Computed values

derived from HSE06, and from the study of self-trapping (r²SCAN, with the carrier's self-interaction removed), with any spin-orbit correction predicts that calcium ferrite-type strontium indate has a calculated energy gap, corrected for any spin-orbit coupling, minus the depth of the self-trapped hole (STH) state measured from the VBM of 2.16 eV.
derived from HSE06, and from the study of self-trapping (r²SCAN+rVV10, with the carrier's self-interaction removed), with any spin-orbit correction gives GeF2 (space group P212121) a calculated energy gap, corrected for any spin-orbit coupling, minus the depth of the self-trapped hole (STH) state measured from the VBM of 2.07 eV.
derived from HSE06, and from the study of self-trapping (r²SCAN, with the carrier's self-interaction removed), with any spin-orbit correction predicts that La2BeO4 (space group Pnma) has a calculated energy gap, corrected for any spin-orbit coupling, minus the depth of the self-trapped hole (STH) state measured from the VBM of 3.53 eV.
derived from HSE06, and from the study of self-trapping (r²SCAN, with the carrier's self-interaction removed), with any spin-orbit correction predicts that Na12V4O15(O2) (space group P1) has a calculated energy gap, corrected for any spin-orbit coupling, minus the depth of the self-trapped hole (STH) state measured from the VBM of 2.17 eV.
derived from HSE06, and from the study of self-trapping (r²SCAN, with the carrier's self-interaction removed), with any spin-orbit correction predicts that LiZn2GaO4 (space group Pmn21) has a calculated energy gap, corrected for any spin-orbit coupling, minus the depth of the self-trapped hole (STH) state measured from the VBM of 2.89 eV.
derived from HSE06, and from the study of self-trapping (r²SCAN, with the carrier's self-interaction removed), with any spin-orbit correction predicts that Cs(H2S)(SeH) (space group Cm) has a calculated energy gap, corrected for any spin-orbit coupling, minus the depth of the self-trapped hole (STH) state measured from the VBM of 1.53 eV.
derived from HSE06, and from the study of self-trapping (r²SCAN+rVV10, with the carrier's self-interaction removed), with any spin-orbit correction predicts that Rb4NaVWO4F8 (space group Pmm2) has a calculated energy gap, corrected for any spin-orbit coupling, minus the depth of the self-trapped hole (STH) state measured from the VBM of 2.02 eV.
derived from HSE06, and from the study of self-trapping (r²SCAN+rVV10, with the carrier's self-interaction removed), with any spin-orbit correction gives K2TeO3 (space group P-3) a calculated energy gap, corrected for any spin-orbit coupling, minus the depth of the self-trapped hole (STH) state measured from the VBM of 3.04 eV.
derived from HSE06, and from the study of self-trapping (r²SCAN, with the carrier's self-interaction removed), with any spin-orbit correction gives Ba2Mo2O4(OH)F7 (space group P-1) a calculated energy gap, corrected for any spin-orbit coupling, minus the depth of the self-trapped hole (STH) state measured from the VBM of 1.51 eV.
derived from HSE06, and from the study of self-trapping (r²SCAN+rVV10, with the carrier's self-interaction removed), with any spin-orbit correction gives Na11CuSi12O12N12 (space group P1) a calculated energy gap, corrected for any spin-orbit coupling, minus the depth of the self-trapped hole (STH) state measured from the VBM of 1.92 eV.
derived from HSE06, and from the study of self-trapping (r²SCAN+rVV10, with the carrier's self-interaction removed), with any spin-orbit correction predicts that zinc metaarsenite (space group P21/c) has a calculated energy gap, corrected for any spin-orbit coupling, minus the depth of the self-trapped hole (STH) state measured from the VBM of 3.49 eV.
derived from HSE06, and from the study of self-trapping (r²SCAN, with the carrier's self-interaction removed), with any spin-orbit correction gives potassium metagallate (space group Pbca) a calculated energy gap, corrected for any spin-orbit coupling, minus the depth of the self-trapped hole (STH) state measured from the VBM of 2.96 eV.
derived from HSE06, and from the study of self-trapping (r²SCAN, with the carrier's self-interaction removed), with any spin-orbit correction predicts that lanthanum(III) oxide (space group R-3c) has a calculated energy gap, corrected for any spin-orbit coupling, minus the depth of the self-trapped hole (STH) state measured from the VBM of 4.04 eV.
derived from HSE06, and from the study of self-trapping (r²SCAN+rVV10, with the carrier's self-interaction removed), with any spin-orbit correction predicts that disodium tellurite (space group P21/c) has a calculated energy gap, corrected for any spin-orbit coupling, minus the depth of the self-trapped hole (STH) state measured from the VBM of 3.07 eV.
derived from HSE06, and from the study of self-trapping (r²SCAN, with the carrier's self-interaction removed), with any spin-orbit correction predicts that V2TeO7 (space group P212121) has a calculated energy gap, corrected for any spin-orbit coupling, minus the depth of the self-trapped hole (STH) state measured from the VBM of 1.15 eV.
derived from HSE06, and from the study of self-trapping (r²SCAN, with the carrier's self-interaction removed), with any spin-orbit correction gives Na6LiAl3Ge2O12 (space group Pc) a calculated energy gap, corrected for any spin-orbit coupling, minus the depth of the self-trapped hole (STH) state measured from the VBM of 2.21 eV.